Calculated properties

Compound & Symmetry & System & experiment & Functional & Result \\
\hline
Au1 Pd2(001) & C2/c & t_film = 9.2 Å & - & r2SCAN meta-GGA & average nearest-neighbour interatomic distance 2.780 Å; vertical distance between the film's topmost and bottommost nuclei 7.101 Å; shortest interatomic contact 2.774 Å \\
Ag1 Au1 Cu1 Mg3 Y3 & P3 & neutral copper-on-magnesium antisite defect (CuMg), 27-atom host supercell & - & r2SCAN meta-GGA & mean outward displacement of first-shell atoms from the defect site -0.072 Å; maximum atomic displacement in the host lattice 0.167 Å \\
Al2 Ga3 P5(100) & Imm2 & t_film = 5.8 Å & - & HSE06 hybrid DFT & valence band maximum below the vacuum level 5.99 eV \\
Ga4As3Sb & Cm & - & GaAs0.75Sb0.25 (alloy, F-43m): band gap 1.08 eV (film, 300 K, photoemission) & HSE06 hybrid DFT & theoretical width of the largest electronic gap close to EF 0.272 eV; theoretical gap between the highest occupied and lowest unoccupied levels 0.272 eV \\
Al3 Cu2 Rh1 Zr3 & P31m & neutral boron interstitial (B_{i}), 27-atom host supercell & - & HSE06 hybrid DFT & electronic density of states near the Fermi level (within about 0.4 eV) 0.483 states/eV per atom \\
Y5PtZn4 & P4/mmm & - & - & HSE06 hybrid DFT & theoretical band gap Eg 0.00 eV \\
CaCu5-type SrPt5 & - & nickel substituting for platinum (NiPt) (6-fold site), 1/30 substitution & - & DFT (PBEsol) & electronic density of states near the Fermi level (within about 0.4 eV) 0.721 states/eV per atom \\
TaIr2Cu & P4/mmm & - & - & HSE06 hybrid DFT & electronic density of states near the Fermi level (within about 0.4 eV) 0.158 states/eV per atom \\
Co3 Fe1 Pt4 & I4/mmm & neutral platinum monovacancy (VPt), 32-atom host supercell & - & DFT (PBEsol) & electronic density of states near the Fermi level (within about 0.4 eV) 1.101 states/eV per atom; spin polarization P close to the Fermi level -52.94 %; total spin moment per cell 40.08 Bohr magnetons; maximum spin magnetic moment on a single atom 3.052 Bohr magnetons \\
Au1 Ba2 Sb1(110) & Fm-3m & t_film = 11.5 Å & - & DFT (PBEsol) & valence band maximum below the vacuum level 3.07 eV \\
Hf2 Pt1 Se3 Te3 & - & sheet & - & r2SCAN meta-GGA & theoretical width of the largest electronic gap close to EF 0.589 eV; theoretical gap between the highest occupied and lowest unoccupied levels 0.589 eV \\
Ru2CoNi2Al5 & P4/mmm & (110) surface, 4.2 Å film & - & SevenNet-l3i5 (machine-learned potential) & surface energy σ 1.86 J/m² \\